We ran DFT (PBEsol) on a (001) surface slab of Mg2Ag (≈10 Å thick, Mg → Li substitution at the outermost Mg sites) (remark: doubtful) and found that its density of states within about 0.2 eV of the Fermi energy is 0.348 states/eV per atom.

When the (010) surface of WSiGe in Pmmn (8.1 Å film) is calculated with DFT (r2SCAN), the density of states within about 0.2 eV of the Fermi energy is 0.598 states/eV per atom.

We ran DFT (r2SCAN) on tetragonal VRuN (100) in I-4m2 (film thickness 8.1 Å) and found that its density of states within about 0.2 eV of the Fermi energy is 0.665 states/eV per atom.

We ran DFT (PBE) on trigonal CoPdNi (11-20) in P3m1 (film thickness 6.6 Å) and found that its density of states within about 0.2 eV of the Fermi energy is 1.202 states/eV per atom, its spin polarization ratio near the Fermi energy is -68.00 % and its largest on-site spin moment is 2.004 μ_B.

We ran r²SCAN+SOC on monoclinic TiZnTe4 (100) in P2/m (film thickness 17.7 Å) and found that its density of states within about 0.2 eV of the Fermi energy is 0.448 states/eV per atom.

When a two-dimensional crystal of 2H-tantalum disulfide (3 monolayers) is calculated with DFT (r2SCAN), the density of states within about 0.2 eV of the Fermi energy is 0.716 states/eV per atom.

When orthorhombic ordered CrAs0.5Sb0.5 (100) in Pmn2_1 (film thickness 3.6 Å) is calculated with DFT (PBEsol), the density of states within about 0.2 eV of the Fermi energy is 0.535 states/eV per atom, the spin polarization ratio near the Fermi energy is 15.68 % and the largest on-site spin moment is 2.743 μ_B.

When 2H-silver (0001) (film thickness 12.0 Å) is calculated with DFT-LDA, the density of states within about 0.2 eV of the Fermi energy is 0.295 states/eV per atom.

When a two-dimensional crystal of trigonal silicon ditelluride (SiTe2) in P-3m1 (5 monolayers) is calculated with r²SCAN+D3(BJ), the density of states within about 0.2 eV of the Fermi energy is 0.398 states/eV per atom.

We ran DFT (PBEsol) on the (100) surface of Nb2CrMnP2 in Pmn21 (5.3 Å film) and found that its density of states within about 0.2 eV of the Fermi energy is 0.863 states/eV per atom, its spin polarization ratio near the Fermi energy is -3.05 % and its largest on-site spin moment is 2.698 μ_B.

When a two-dimensional crystal of trigonal zirconium ditelluride (ZrTe2) in P-3m1 (1-layer slab) is calculated with PBE+D3(BJ), the density of states within about 0.2 eV of the Fermi energy is 0.340 states/eV per atom.

When orthorhombic PtNiGeSi in Pmn2_1 is calculated with DFT (PBEsol), the density of states within about 0.2 eV of the Fermi energy is 0.285 states/eV per atom.

When a two-dimensional crystal of 3R-niobium disulfide (1-layer slab) is calculated with MS2, the density of states within about 0.2 eV of the Fermi energy is 0.854 states/eV per atom.

We ran vdW-DF-cx on NaCl-type scandium phosphide (001) (film thickness 15.8 Å) and found that its density of states within about 0.2 eV of the Fermi energy is 0.131 states/eV per atom.

We ran DFT (PBEsol) on orthorhombic ordered Hf0.2Zr0.8N (010) in Immm (film thickness 9.1 Å) (remark: doubtful) and found that its density of states within about 0.2 eV of the Fermi energy is 0.469 states/eV per atom.

We ran DFT-LDA on a (100) surface slab of TaTiSi2 (thickness t ≈ 10 Å (ordered-cell indices), Zr substitution at the outermost Ti sites) and found that its density of states within about 0.2 eV of the Fermi energy is 0.575 states/eV per atom.

We ran DFT (PBEsol) on cubic MoAl12 (001) in Im-3 (film thickness 11.3 Å) and found that its density of states within about 0.2 eV of the Fermi energy is 0.452 states/eV per atom.

When orthorhombic TiPtSi2 (100) in Pmn2_1 (film thickness 4.0 Å) is calculated with DFT (PBE), the density of states within about 0.2 eV of the Fermi energy is 0.631 states/eV per atom.

When trigonal Zr2NbC2N (10-10) in P-3m1 (film thickness 11.2 Å) is calculated with DFT (PBE), the density of states within about 0.2 eV of the Fermi energy is 0.376 states/eV per atom.

We ran DFT (PBE) on tetragonal RuIr (110) in P4/mmm (film thickness 3.8 Å) and found that its density of states within about 0.2 eV of the Fermi energy is 1.900 states/eV per atom.

When a (11-20) film of TaC (about 8 Å thick, with V for the outermost Ta) is calculated with AM05 (remark: doubtful), the density of states within about 0.2 eV of the Fermi energy is 0.391 states/eV per atom.

We ran DFT (PBE) on the (101) surface of γ-TiCu in P4/nmm (16.6 Å film) and found that its density of states within about 0.2 eV of the Fermi energy is 0.808 states/eV per atom.

We ran RPBE on the (001) surface of MnP-type NiSi in Pnma (5.5 Å film) and found that its density of states within about 0.2 eV of the Fermi energy is 0.582 states/eV per atom.

We ran DFT (PBE) on monoclinic IrCoGeSi (100) in P2_1 (film thickness 13.9 Å) and found that its density of states within about 0.2 eV of the Fermi energy is 0.694 states/eV per atom.

We ran DFT-LDA on K2NiF4-type Ba2RuO4 in I4/mmm and found that its density of states within about 0.2 eV of the Fermi energy is 0.562 states/eV per atom.

When WC-type vanadium nitride (11-20) (film thickness 8.1 Å) is calculated with DFT (PBEsol), the density of states within about 0.2 eV of the Fermi energy is 0.623 states/eV per atom.

We ran DFT (PBE) on the (101) surface of L10 AuAg in P4/mmm (12.0 Å film) and found that its density of states within about 0.2 eV of the Fermi energy is 0.291 states/eV per atom.

When trigonal Li5In4 (11-20) in P-3m1 (film thickness 9.4 Å) is calculated with DFT (PBEsol), the density of states within about 0.2 eV of the Fermi energy is 0.334 states/eV per atom.

When cubic platinum dibismuthide (001) (film thickness 13.4 Å) is calculated with DFT (PBEsol), the density of states within about 0.2 eV of the Fermi energy is 0.392 states/eV per atom.

When Heusler LiAg2In (110) in Fm-3m (film thickness 4.7 Å) is calculated with DFT (r2SCAN), the density of states within about 0.2 eV of the Fermi energy is 0.586 states/eV per atom.

When orthorhombic ordered W0.75Mo0.25Si2 (010) in Cmmm (film thickness 7.9 Å) is calculated with DFT (r2SCAN), the density of states within about 0.2 eV of the Fermi energy is 0.430 states/eV per atom.

We ran DFT (PBEsol) on trigonal Pt2Al3 (0001) in P-3m1 (film thickness 10.5 Å) and found that its density of states within about 0.2 eV of the Fermi energy is 0.187 states/eV per atom.